| compound | symmetry | system | observed | theory | remark | result |
|---|---|---|---|---|---|---|
| MoSSe | P63mc, No. 186 | atomically thin sheet, 2 layers | - | PBE+D3(BJ) | doubtful | electron affinity 3.6 eV |
| WZrTe4 | Pmn21, No. 31 | - | - | optB88-vdW | - | density of states within about 0.4 eV of the Fermi level 0.522 states/eV per atom |
| ruthenium metal(10-10) surface | - | 4.7 Å film | work function 4.6 eV (single crystal, (10-10) face, recommended from several methods) | RPBE | - | work function 4.5 eV |
| ordered FeTe1.75S0.25 | R3, No. 146 | - | - | PET-OMat-S (machine-learned potential) | - | bulk modulus 103 GPa |
| MgZnCl4 | P2/m | sheet, 2 layers | - | PBE+D3(BJ) | - | hole mass (harmonic mean over directions) 1.108 m_e |
| Co2NiSi6(11-20) surface | P-3m1, No. 164 | 7.5 Å film | - | PBEsol | - | mean distance to the nearest neighbour 2.292 Å; distance between the film's outermost nuclei 5.782 Å; shortest distance between two atoms 2.258 Å |
| A-type Y2O3 | P-3m1 | neutral O vacancy (4-fold site), 30-atom cell, O-rich | - | PBE | doubtful: it includes the strain energy of another functional's geometry | formation energy 6.4 eV |
| barium disulfide(001) surface | Cmcm, No. 63 | 6.0 Å film | - | PBE+D3(BJ) | - | electron affinity 2.6 eV |
| GaAl2Sb3 | - | film with its surfaces parallel to the (11-20) planes, about 9 Å thick ({110} on the underlying cubic axes) | - | HSE06@PBE | - | electron affinity 3.9 eV |
| InSc4GaN6 | Cmmm | - | - | r2SCAN | - | lattice constant a 4.497 Å; lattice constant b 13.45 Å; lattice constant c 4.493 Å; density 5.479 g/cm³; mean distance to the nearest neighbour 2.202 Å; mean distance from In to its 6 nearest neighbours 2.269 Å |
| bixbyite lanthanum(III) oxide | - | Zr_La center (site 2 of 2), 1 in 16 | - | LDA | doubtful: it includes the strain energy of another functional's geometry | substitution energy 0.9 eV |
| Li3Au | Fm-3m, No. 225 | Li_Au^× center, 32-atom cell | - | PBEsol | - | density of states within about 0.4 eV of the Fermi level 0.347 states/eV per atom |
| ordered InTe0.5Se0.5 | P4/mmm, No. 123 | - | - | PBEsol | - | transverse speed of sound in a polycrystal 1.884 km/s; elastic Debye temperature 208.9 K |
| CoCu2(110) surface | C2/m, No. 12 | 9.4 Å film | - | PBEsol | - | theoretical band gap 0.0 eV |
| KLaHf2O6(100) surface | I-42m, No. 121 | 11.4 Å film | - | HSE06 | - | ionization energy 6.9 eV |
| MnFeV2O7 | C2, No. 5 | Va_O^× center (site 2 of 4), 33-atom cell | - | PBE | - | largest shift of a host atom 0.415 Å |